formula	system	functional	remark	result
O2* → 2 O* on acac-precovered Ir(211) (1.6 acac/nm²)	1.82 nm² cell, acac: acetylacetonate	optB88-vdW//rev-vdW-DF2	the same calculation in rev-vdW-DF2 missed its lab check on clean surfaces' barriers; the layer has a lower arrangement that the search missed; the search may have missed a lower arrangement of the layer; no saddle was found on the path	ΔE from the separately adsorbed products to the top of the proposed path 2.66 eV; apparent barrier along the proposed path, referenced to the gas-phase reactant -2.52 eV
reaction SiH3CH3* → SiH2CH3* + H* on Si-terminated TaSi2(10-12) precovered with 7.9 CH3O per nm²	1.53 nm² cell	rev-vdW-DF2	this method missed its lab check on clean surfaces' barriers; the surface itself rearranges; the layer rearranges into a higher form than its reference, and a lower one may exist; an adsorbed state may be short-lived; the layer rearranges into a lower form than its reference; the layer has a lower arrangement that the search missed; counts from the reactant's rearranged layer; the top may be too high, as its layer is in a higher form than the reactant's; the search may have missed a lower arrangement of the layer; may include a further rebuilding of the surface; the barrier may be far too high, as the top wasn't joined to the reactant; no saddle, as the path falls straight to the products	ΔE from the separately adsorbed products to the top of the proposed path 0.34 eV
surface reaction O3* → O2* + O* on the (0001) face of ruthenium at an initial methylcyclopentadienyl (MeCp) coverage of 1.9 nm⁻²	1.59 nm² cell	rev-vdW-DF2	this method missed its lab check on clean surfaces' barriers; an adsorbed state may be short-lived; no saddle, as the path falls straight to the products; a reactant or product has no intact minimum	ΔE from the separately adsorbed products to the top of the proposed path 2.77 eV
dissociation of adsorbed Si2H6 into 2 adsorbed SiH3 on Mo(321) at a Si precoverage of 5.4 nm⁻²	1.11 nm² cell	RPBE//rev-vdW-DF2	an adsorbed state may be short-lived; the barrier may be far too high, as the top wasn't joined to the reactant; no saddle, as the path falls straight to the products; further bonds break past the saddle	ΔE from the separately adsorbed products to the top of the proposed path 1.67 eV
the reaction Si2H6* → 2 SiH3* on Si-terminated NbSi2(10-12) precovered with 5.2 I per nm²	1.53 nm² cell	r2SCAN+rVV10//rev-vdW-DF2	the same calculation in rev-vdW-DF2 missed its lab check on clean surfaces' barriers; the layer rearranges into a higher form than its reference, and a lower one may exist; an adsorbed state may be short-lived; no saddle, and the path may rise further	ΔE from the separately adsorbed products to the top of the proposed path 2.77 eV